Within HSE06 hybrid DFT, Ba3FeBi2O9 (barium iron bismuth oxide) (space group #164) ([11-20], [1-100] shear strain component = +2.25%) is found to have a calculated energy band gap of 0.00 eV.
Within HSE06 hybrid DFT, Mg2CdZn3S6 (space group P3m1) is found to have a calculated energy band gap of 1.72 eV.
Within PBEsol+D3(BJ), BaN6 (barium nitride) (space group #70) is found to have a calculated energy band gap of 3.68 eV.
Within HSE06 hybrid DFT, YSc3In2N6 (space group P3m1) (+4.5% biaxial strain in the (10-10) plane) is found to have a calculated energy band gap of 1.34 eV.
Within r2SCAN meta-GGA, Si5Se7 (space group #12) (remark: doubtful: it relaxed to a cell whose proportions differ from the given one's by over 8%) is found to have a calculated energy band gap of 0.00 eV.
Within PBEsol+D3(BJ), MgZnGa4O8 (magnesium zinc gallium oxide) (space group #216) is found to have a calculated energy band gap of 2.81 eV. In the lab, Zn0.5Mg0.5Ga2O4 (alloy, spinel, Fd-3m) shows a band gap of 4.75 eV (single crystal).
Within WC, NaSc2BiO6 (sodium scandium bismuth oxide) (space group #146) (P = 8 GPa) is found to have a calculated energy band gap of 1.98 eV.
Mn2GeSe4 (space group #65) (lattice parameters set to Mn2SnSe4 values) was studied in optB86b-vdW+SOC, where its calculated energy band gap equals 0.00 eV.